Q: What does r2SCAN give for ordered TiVSi₁.₅Ge₀.₅ (Pm, No. 6) (+2% [010] uniaxial strain)?
A: The DOS within ~0.2 eV of EF is 0.648 states/eV per atom, the strain energy per atom is 3.345 meV per atom and the σ (uniaxial, tension positive) is 3.712 GPa.

Q: What does PBEsol give for ZrSi₇C₈ (P3m1, No. 156)?
A: The heat of formation is -0.17 eV/atom.